First-principles data

At the PBEsol0 level, InAlGa3PAs4 in Cm shows an alloy formation enthalpy from the Cm parent compounds InAl4PAs4 and InGa4PAs4 of -2.001 meV atom⁻¹.
According to PBEsol0, InAl2Ga2PAs4 in Cm, no. 8 has an alloy formation enthalpy from the Cm parent compounds InAl4PAs4 and InGa4PAs4 of 0.671 meV atom⁻¹.